[HSE06 at r2SCAN's lattice] diamond cubic Si (space group Fd-3m), Au on Si's site next to interstitial H, charge +1, C1 symmetry, local vibrational mode: the highest of 2, mainly a stretch of Au-H: harmonic wavenumber (64-site cell, one k-point) = 1488 cm-1
[DFT-PBEsol] amorphous SiO2 with 4.1 OH/nm², band of the antisymmetric C-H stretch of CH2 bonded to two C (mixed with the antisymmetric C-H stretch of CH2 bonded to C and Si; one mode per cell) at the reacting site after the step O-H* + Si(nPr)Cl3 → O-Si(nPr)Cl2* + HCl, 1.5 nm² supercell (remark: such values missed their lab check in r2SCAN+rVV10; one small patch, and a learned potential made the glass; the product may have lower forms): harmonic wavenumber = 2973 cm-1